According to r2SCAN, S substituting for Cu at the coincidence interface of Al-terminated θ-CuAl2(001) with O-terminated α-quartz SiO2(0001) (one solute atom per 1.08 nm², matched at 3:5 surface cells, rotated by 15°, SiO2 strained by 3.5% and -0.4%) (remark: not checked against measurements; an idealized interface, with no sites tried inside the SiO2; the partner has distorted; the solute relaxes over 1 Å off that site) has a segregation energy from its most stable form, off the lattice sites beside an empty Cu site, in bulk CuAl2 (negative if bound) (most stable site) of -2.39 eV.